Calculated properties

ωB97M-V//ωB97X-D3(BJ) gives gaseous ZrCl(OH) (name: chloro(hydroxo)zirconium) (remark: the singlet is spin-contaminated, so the true gap may differ much; a ground state's spin is unsure) an electronic energy of the singlet relative to the triplet of 0.04 eV. PBE0-D3(BJ)//ωB97X-D3(BJ) gives gaseous Sb(NH2) (name: amidoantimony) (remark: the singlet is spin-contaminated, so the true gap may differ much; a ground state's spin is unsure) an electronic energy of the singlet relative to the triplet of 0.18 eV.